Calculated properties

Formula, Symmetry, System, Theory, Remark, Result
YCu2GeAs, I4mm, -, LDA, -, average DOS within approximately ±0.2 eV of the Fermi level 0.484 states/eV per atom
Ti4PtS5Se5, P3m1, -, HSE, doubtful: it includes the strain energy of another functional's geometry, formation enthalpy -1.18 eV/atom
InGa5BAs7, R3m, +1.5% [0001] uniaxial strain, r²SCAN, -, a 3.960 angstrom; c-axis lattice parameter 69.53 angstrom; D_calc 5.270 g cm⁻³; mean nearest-neighbour distance 2.396 angstrom; shortest center-to-vertex distance in the Ga coordination polyhedron 2.443 angstrom; distance from gallium to the furthest atom in its first coordination sphere 2.472 angstrom
Sc6Bi2SbS3, C2/m, -, GGA-PBEsol, without LO-TO splitting, highest optical phonon frequency at Γ 314 cm-1
ZnCd2STe2, P3m1, -, PBEsol+SOC, -, lowest ω_opt(Γ) (< 0 if imaginary) 25.25 cm-1
VPd, Pmma, -, LDA, -, volume 13.3 Å^3/atom
Ta2H, I41/amd, -, SG4, -, volume 12.5 Å^3/atom
Ba2CrNbSO5, I4mm, -, r²SCAN, not the ground state, magnetization M 0.30 μB/atom
Ta3Ir2In3, P-62m, -, SevenNet-l3i5 (machine-learned potential), doubtful: it relaxed to a cell whose proportions differ from the given one's by over 8%; without LO-TO splitting, highest optical phonon frequency at Γ 164 cm-1
Hf6Ga2C, P4/mmm, -, GGA-PBEsol, -, bulk modulus 134 GPa
In3AlSb3As, Cm, -1.5% uniaxial strain along [100], WC, -, calculated Eg 0.00 eV
NaH4WNS4, I-4, -, rVV10, -, formation enthalpy -0.61 eV/atom